Simulation summary

When a neutral As-on-In antisite defect (As_{In}) (next to 1 As and 3 P) in ordered InP0.5As0.5 (space group Pca21, no. 29) (supercell size: 32 atoms, reference: pure elements) is calculated with SevenNet-l3i5 (machine-learned potential), the defect formation energy is 0.4 eV.
When neutral F at an interstitial site (F_{i}) in gallium aluminum arsenide Ga6AlAs7 (space group C2, no. 5) (supercell size: 56 atoms, reference: pure elements) is calculated with SevenNet-0+D3(BJ) (machine-learned potential), the defect formation energy is -2.1 eV.